zirconium (P6₃/mmc)
functional: r2SCAN
bulk modulus: 90 GPa
measured: Zr (hcp, P63/mmc): bulk modulus = 89.8 GPa (polycrystal, 298 K)